Calculated properties

## gas-phase reaction MgI → Mg + I
a collision-limit estimate on r2SCAN-D4//PBE0-D3(BJ) results
remark: not checked against measurements
log10 of an upper bound on the high-pressure rate constant in s⁻¹ at 200 °C: -9.7
log10 of an upper bound on the high-pressure rate constant in s⁻¹ at 300 °C: -5.6
log10 of an upper bound on the high-pressure rate constant in s⁻¹ at 400 °C: -2.7